Simulation summary

Formula, Space group, Method, Refractive index (RI), Linear birefringence
TiCu4Se4, "P-43m, #215", "r2SCAN, of the electrons alone", 3.100, 0.000
Sc2UO5F2, P4/mmm, "r2SCAN, of the electrons alone, at long wavelengths", 1.904, 0.109